Simulation summary

[RPBE] one adsorbed iron atom at a step with a triangular microfacet (B type) on the (111) surface of palladium (remark: the adatom is metastable, as it's lower once it enters or rearranges the surface; the slab's magnetism may be an artefact): relative energy of the lower-edge step site (terrace = 0) = -0.774 eV